(101̄4) Ru₄Ir₃ surface (No. 166)
functional: r2SCAN
surface energy: 3.1 J/m2

Sr₈Sb₅Cl (No. 82), neutral strontium-site vacancy (V_Sr)
functional: r2SCAN+rVV10
change of the net moment by a vacancy: 0.00 μB

Bi3FeNb12O36 (P1), (100) surface
functional: r2SCAN
remark: may be polar
surface energy: 0.8 J/m2

TiCu3 (Pmmn)
functional: r2SCAN
formation energy: -0.1 eV/atom

(1 1 0) γ''-NbNi₃ surface (No. 139), no spin
functional: r2SCAN
work function: 4.6 eV

ordered CdTe₀.₈S₀.₂ (No. 160), start: r²SCAN
functional: G₀W₀@r2SCAN
least direct gap by G0W0 from r2SCAN: 1.35 eV
excess of the least direct gap over the band gap by G0W0 from r2SCAN: 0.00 eV

PbGeSe₂ (No. 26)
functional: optB86b-vdW
formation energy: -0.4 eV/atom

(1 1 5) Fe₄Ni surface (No. 69)
functional: r2SCAN
work function: 4.9 eV